Calculated properties

formula, space group, case, theory, atomic volume [Å^3/atom]
GeMoO5, "P4/n, #85", ISPIN = 1, r2SCAN+rVV10, 12.3